cubic Laves phase NbBe$_{2}$, r2SCAN structure / r2SCAN + spin-orbit coupling / ρ₀λ product (constant mean free path approximation): 19.2 ×10⁻¹⁶ Ω m²
orthorhombic W$_{2}$CoB$_{2}$ [Immm] / TASK (remark: not checked against measurements) / a-axis ρ₀λ figure of merit in the constant-mean-free-path approximation: 10.1 ×10⁻¹⁶ Ω m² / b-axis ρ₀λ figure of merit in the constant-mean-free-path approximation: 8.53 ×10⁻¹⁶ Ω m² / ρλ along the c axis at constant λ: 15.0 ×10⁻¹⁶ Ω m² / orientation-averaged ρ₀λ figure of merit in the constant-mean-free-path approximation: 10.6 ×10⁻¹⁶ Ω m²
cubic PdHg [P2$_{1}$3], r2SCAN structure / r2SCAN + spin-orbit coupling / ρ₀λ product (constant mean free path approximation): 13.9 ×10⁻¹⁶ Ω m²
orthorhombic NbCoSi [Pnma], r2SCAN structure, axes b < a < c / DFT (PBEsol) / a-axis ρ₀λ figure of merit in the constant-mean-free-path approximation: 64.0 ×10⁻¹⁶ Ω m² / b-axis ρ₀λ figure of merit in the constant-mean-free-path approximation: 36.7 ×10⁻¹⁶ Ω m² / ρλ along the c axis at constant λ: 46.8 ×10⁻¹⁶ Ω m² / resistivity-mean free path product ρλ in the constant-λ approximation (from the orientationally averaged conductivity): 46.7 ×10⁻¹⁶ Ω m²